PET-OMAD-S (machine-learned potential) gives ScInAlN₃ (space group P3m1) ((0001)-plane biaxial strain: -1%) an energy relative to the unstrained cell of 3.281 meV/atom and a mean in-plane stress, positive in tension of -5.055 GPa. rSCAN predicts that Ta₂Nb₃VN₆ (space group P3m1) (+3% strain applied along the [1-100] axis) has an energy relative to the unstrained cell of 15.63 meV/atom and a uniaxial stress, positive in tension of 16.03 GPa. MEAM (force field) predicts that MnFeCo₂ (space group P4mm) (-1% strain applied along the [100] axis) has an energy relative to the unstrained cell of 0.635 meV/atom and a uniaxial stress, positive in tension of -1.797 GPa. revPBE predicts that Ge₂SSe₃ (space group C2) ((100)-plane biaxial strain: +2%) has an energy relative to the unstrained cell of 0.544 meV/atom and a mean in-plane stress, positive in tension of 0.295 GPa. PET-OMat-S (machine-learned potential) predicts that cubic strontium fluoride (space group Fm-3m) ((110)-plane biaxial strain: +1%) has an energy relative to the unstrained cell of 1.197 meV/atom and a mean in-plane stress, positive in tension of 1.124 GPa. DFT (PBEsol) gives PdSeS (space group P21/c) (-1.6% biaxial strain in the (010) plane) an energy relative to the unstrained cell of 5.135 meV/atom and a mean in-plane stress, positive in tension of -2.476 GPa. MEAM (force field) gives Fe₇Co₆Ni (space group P2/m) (biaxially strained by +1% in the (001) plane, cell otherwise fixed) an energy relative to the unstrained cell of 3.347 meV/atom and a mean in-plane stress, positive in tension of 4.487 GPa. PBE+D3(BJ) gives a sheet of SnO (+4% uniaxial strain along a shortest lattice vector) an energy relative to the unstrained cell of -0.492 meV/atom and a uniaxial stress, positive in tension of -0.082 N/m. DFT (PBEsol) gives SnSi5 (space group P3m1) (+2.4% biaxial strain in the (0001) plane) an energy relative to the unstrained cell of 13.81 meV/atom and a mean in-plane stress, positive in tension of 4.002 GPa. PBE+D3(BJ) gives Au₂WS₄ (space group P-42m) (uniaxial [110] strain of +3%, laterally clamped) an energy relative to the unstrained cell of 4.810 meV/atom and a uniaxial stress, positive in tension of 2.185 GPa. LDA+U gives cuprite cuprous oxide (+1.5% strain applied along the [001] axis) an energy relative to the unstrained cell of 0.085 meV/atom and a uniaxial stress, positive in tension of 0.147 GPa. DFT (PBE) gives alpha-cristobalite SiO2 (space group P41212) (+2.4% biaxial strain in the (001) plane, other dimensions held) an energy relative to the unstrained cell of 2.505 meV/atom and a mean in-plane stress, positive in tension of 1.302 GPa. PBE+D3(BJ) gives PtSSe (space group C2/m) (-1% strain applied along the [001] axis) an energy relative to the unstrained cell of 0.818 meV/atom and a uniaxial stress, positive in tension of -1.431 GPa. DFT (PBEsol) predicts that a nanosheet of platinum diselenide (uniaxially strained in-plane by +4%, normal to a shortest lattice vector) has an energy relative to the unstrained cell of 13.16 meV/atom and a uniaxial stress, positive in tension of 2.718 N/m. EAM (force field) predicts that TaW₂ (space group Fmmm) ((001)-plane biaxial strain: +0.75%) has an energy relative to the unstrained cell of 2.626 meV/atom and a mean in-plane stress, positive in tension of 3.360 GPa. PBE+D3(BJ) gives AuBr (space group P42/ncm) (+2% uniaxial strain along [100], other dimensions held) an energy relative to the unstrained cell of 0.796 meV/atom and a uniaxial stress, positive in tension of 0.503 GPa. EAM (force field) gives TaWCo₆ (space group P4/mmm) ((001)-plane biaxial strain: -3.6%) an energy relative to the unstrained cell of 11.14 meV/atom and a mean in-plane stress, positive in tension of -4.953 GPa. PET-OMat-S (machine-learned potential) predicts that TaNb₄N₅ (space group P-6m2) (biaxially strained by +1.5% in the (0001) plane, cell otherwise fixed) has an energy relative to the unstrained cell of 11.50 meV/atom and a mean in-plane stress, positive in tension of 10.69 GPa. DFT (PBE) predicts that PdAuSn₄Sb₄ (space group C222) (-1.2% strain applied along the [010] axis) has an energy relative to the unstrained cell of 0.000 meV/atom and a uniaxial stress, positive in tension of -0.746 GPa. DFT (PBE) gives CdZnSSe (space group Pmm2) (+1% biaxial strain in the (010) plane) an energy relative to the unstrained cell of 1.259 meV/atom and a mean in-plane stress, positive in tension of 0.959 GPa. DFT-LDA predicts that Sn₃Si₇ (space group R3m) ((0001)-plane biaxial strain: -2.4%) has an energy relative to the unstrained cell of 15.14 meV/atom and a mean in-plane stress, positive in tension of -4.372 GPa. GFN1-xTB (tight binding) gives GaAlP₂ (space group Pmc2₁) (shear strain of +3.38% between the [010] and [001] directions) an energy relative to the unstrained cell of 2.318 meV/atom and a shear stress of 1.039 GPa. SevenNet-l3i5 (machine-learned potential) predicts that Co₅Pd₃ (space group Pm) ((100)-plane biaxial strain: -0.5%) has an energy relative to the unstrained cell of 0.542 meV/atom and a mean in-plane stress, positive in tension of -1.331 GPa. PET-OMat-S (machine-learned potential) predicts that Fe₂CoNi (space group I-4m2) (+1.2% strain applied along the [110] axis) has an energy relative to the unstrained cell of 0.958 meV/atom and a uniaxial stress, positive in tension of 2.267 GPa.